First-principles data

* gaseous NbF, name: niobium monofluoride: ωB97M-V//ωB97X-D3(BJ) Nb 5s share of the orbital emptied by vertical ionization 73 %, Nb 4d share of the orbital emptied by vertical ionization 20 %, share of the orbital emptied by vertical ionization that lies outside the free atoms' occupied shells 7 %, root-mean-square radius of the orbital emptied by vertical ionization 1.9 Å